Task: estimate the r²SCAN+rVV10 result for interstitially incorporated H close to where an amorphous HfO2 film meets a single layer of WS2 (within amorphous HfO2, 5.6 Å off interface 2, attached to 1 O in charge state q = +1, to 3 Hf in charge state q = -1) (remark: one site in one model; one charge is only metastable; the H stays a proton, with its electrons on the stack's own atoms; its depth differs with its charge; the same calculation in HSE06 missed its lab check).
Answer: ε(+1/0) − E_VBM (monolayer WS2) 4.27 eV

Q: What does rev-vdW-DF2 give for an ordered monolayer of the aminosilane C8H21NSi (O-H* + R-SiMe2(NMe2) → O-SiMe2R* + HNMe2, R = butyl) on Si(111), with one OH on each top Si atom (3.13 molecules per nm², 2 per cell) (remark: this kind of calculation missed its lab check)?
A: The ML thickness (top atom of uncoated substrate to top atom of film, leaving out H) is 6.5 Å.

Task: estimate the DLPNO-CCSD(T)/CBS//B3LYP-D4 plus ωB97M-V/SMD solvation result for the aqueous cleavage of the Ge-Si bond of GeH2F-SiH3 (a cluster model of SiGe) by OH⁻ (3 further explicit waters, etchant at 1 mol/L, associative path) (remark: this method missed its lab check; ωB97M-V's barriers for Ge and SiGe are far above those from measured etch rates).
Answer: ΔG‡ at 25 °C (maximum rise in G from the reactants or any prior minimum) 101.9 kJ mol⁻¹ and log10 of the per-bond transition state theory rate in s⁻¹ at 25 °C in 1 M etchant -5.1

Q: What does r²SCAN ΔSCF give for an O atom (neighbours Ga at 1.88 Å (which has 3 O), In at 2.10 Å (5 O), In at 2.14 Å (5 O); 2.59 Å from the defect) at an O vacancy with one H 2.7 Å away (charge -1; as H on metal; the missing O was bonded to 3 In; the metals nearest to the vacant site are Ga at 1.6 Å, In at 2.1 Å, In at 2.1 Å, In at 2.2 Å and In at 3.9 Å) in amorphous In-Ga-Zn oxide (In:Ga:Zn = 10:1:1) (remark: not checked against measurements; a learned potential made the glass; it may ionize in a larger cell; metals trap two of the electrons, and in HSE06 such forms are almost never as stable as charge +1; without the cell's charged background, about 0.2 eV higher per unit of positive charge)?
A: The O 1s binding energy relative to the average for oxygen in the defect-free film is -0.40 eV.

Q: What does r²SCAN molecular dynamics give for the recoil ejection of HfCl4 from the surface of a-HfO2, initially bare, with O swapped for 2 Cl at 5.0 nm⁻² (2.581 eV recoil along the outward surface normal applied to HfCl4 as a unit, bridging ligands included, 1 Hf-O, 1 Hf-Cl and 1 Cl-Hf surface bonds, Hf 1.94 Å beneath the topmost atom, 1.19 nm² supercell, T = 0 K, single MD trajectory) (remark: may be off, as the trajectory didn't conserve energy well; a learned potential made the glass)?
A: The maximum attractive force on the departing HfCl4 is 2.28 eV/Å, the HfCl4 displacement along the outward normal at peak force is 0.38 Å, the polar angle of the HfCl4 flight direction upon escape from the surface is 30 deg, the E_trans,∥(HfCl4) on clearing the surface is 0.12 eV, the ro-vibrational KE of HfCl4 upon detachment from the surface is 0.36 eV and the slab kinetic energy at the moment of HfCl4 escape is 0.26 eV.

Q: What does r2SCAN give for a Zn atom (with a share of the trapped electrons; neighbours O at 1.91, 1.99 and 2.16 Å; nearest metal Ga at 2.34 Å; 2.56 Å from the defect) at interstitial H (charge -1; as a hydroxyl; nearest metals Zn at 2.5 Å, Ga at 2.5 Å, Zn at 2.6 Å, Ga at 2.8 Å and Ga at 3.0 Å) in a-Ga-Zn-O (cation ratio Ga:Zn = 5:1) (remark: not checked against measurements; a learned potential made the glass; metals trap two of the electrons; without the cell's charged background, about 0.2 eV higher per unit of positive charge; with the core hole its sign may differ)?
A: The initial-state ΔBE(Zn 1s) vs. the Zn mean in the defect-free film is 0.00 eV and the Zn 1s binding energy shift without final-state effects, relative to the same atom in the absence of the defect is 0.07 eV.

Q: What does RPBE on r²SCAN geometries give for an added Na atom in a-Ni50Ta50 (initially placed in the largest voids and relaxed, averaged over sites) (remark: the same calculation in r2SCAN missed its lab check; a learned potential made the glass; single hops understate the barrier to diffusion)?
A: The lowest barrier for a single hop is 1.57 eV.

Task: estimate the r2SCAN result for Mg substituted at the Zr position in non-crystalline Zr41Si11N48 (arithmetic mean over sites) (remark: a learned potential made the glass).
Answer: Bader charge of Mg 1.70 e, Bader atomic volume of Mg 5.3 Å3, magnetic moment per Mg atom 0 μB and distance from Mg to its nearest neighbor 2.08 Å